First-principles data

Task: estimate the PET-OMat-S (machine-learned potential) result for Ag5Au2SnSb (No. 44).
Answer: minimum optical phonon frequency ω_min at the Γ point (imaginary modes negative) 32.00 cm^-1

Q: What does HSE give for BaZnSb2 (No. 129)?
A: The ΔEf is -0.72 eV atom⁻¹.